Calculated properties

- Ru5Rh in #12, +1.6% equibiaxial strain in (001): DFT-PBEsol density of states within about 0.2 eV of the Fermi energy 1.073 states/eV per atom, strain energy per atom 14.62 meV per atom, half-trace of the in-plane stress tensor (compression negative) 11.13 GPa
- RhCu in #166, pressure: 12 GPa: DFT-PBE density of states within about 0.2 eV of the Fermi energy 1.253 states/eV per atom, average band velocity magnitude at EF 3.648 10⁵ m/s, enthalpy relative to the Cmmm phase -101.2 meV per atom
- LuYNi4Si4 in C2/m, -0.75% biaxial strain in the (001) plane: WC density of states within about 0.2 eV of the Fermi energy 0.594 states/eV per atom
- Ti2HfMoC4 in #12, +2.4% uniaxial strain parallel to [010]: DFT (r2SCAN) density of states within about 0.2 eV of the Fermi energy 0.312 states/eV per atom, strain energy per atom 8.744 meV per atom, σ (uniaxial, tension positive) 10.97 GPa